Al₃Ti in I4/mmm, Ti self-interstitial (Tiᵢ), TiAl3 prototype, Pearson symbol tI8 by PBEsol (remark: the same calculation in r2SCAN missed its lab check on diffusion in compounds; its lowest form is Ti on Al's site plus Al interstitial) -> Em (∥ c) from the lowest metastable minimum on the path 1.83 eV, saddle-point energy relative to the unreconstructed defect, along c 0.86 eV
Cu₃Al in Pmmn, complex of one Cu atom on an Al site and one Al vacancy, a < b setting by PBEsol (remark: the same calculation in r2SCAN missed its lab check on diffusion in compounds; its lowest form is Cu vacancy plus 2 × Cu on Al's site) -> migration energy along b, referenced to the lowest-energy metastable state on the migration path 0.86 eV, saddle-point energy relative to the unreconstructed defect, along b 0.75 eV
Al5Mo in R-3c, interstitial Mo by PBEsol (remark: the same calculation in r2SCAN missed its lab check on diffusion in compounds; its lowest form is Mo on Al's site plus Al interstitial; a lower path may exist) -> Em (∥ c) from the lowest metastable minimum on the path 0.74 eV, saddle-point energy relative to the unreconstructed defect, along c 0.32 eV
Al3Ni in Pnma, Al vacancy by r²SCAN (remark: this method missed its lab check on diffusion in compounds) -> Em (∥ c) from the lowest metastable minimum on the path 0.36 eV
ScSi in Cmcm, Sc on Si's site paired with one Si vacancy by PBEsol (remark: the same calculation in r2SCAN missed its lab check on diffusion in compounds) -> Em (∥ c) from the lowest metastable minimum on the path 0.75 eV
Ru2Si in Pnma, Ru on Si's site paired with one Si vacancy by PBEsol (remark: the same calculation in r2SCAN missed its lab check on diffusion in compounds; its lowest form is Ru vacancy plus 2 × Ru on Si's site; a lower path may exist) -> migration energy along b, referenced to the lowest-energy metastable state on the migration path 3.26 eV, saddle-point energy relative to the unreconstructed defect, along b 3.18 eV, migration energy Em (∥ c) 3.89 eV, defect formation energy plus migration barrier along the c axis, stoichiometric crystal at 300 °C 7.17 eV, Em (∥ c) from the lowest metastable minimum on the path 3.64 eV, saddle-point energy relative to the unreconstructed defect, along c 3.31 eV
the V adatom on Si/V-terminated C40 VSi2(0001), ideal cut by RPBE (remark: the same calculation in r2SCAN missed its lab check on pure metals' adatoms; its lowest form is V on Si's site plus Si adatom; a lower path may exist; uses lower magnetic states in which it wasn't relaxed; this ideal face wouldn't be stable in equilibrium; the path runs obliquely to this direction) -> migration barrier counted from the lowest metastable state on its path (along the faster of two perpendicular surface axes) 1.71 eV, saddle-point energy relative to the unreconstructed defect (along the faster of two perpendicular surface axes) 0.65 eV
Si vacancy on Ni-terminated δ-Ni2Si(100), ideal surface with the energetically preferred termination by r²SCAN (remark: this method missed its lab check on pure metals' adatoms; its lowest form is Ni vacancy plus Ni on Si's site; a lower path may exist; uses lower magnetic states in which it wasn't relaxed) -> ETS − E(lowest metastable state) on the migration path across [010] 2.37 eV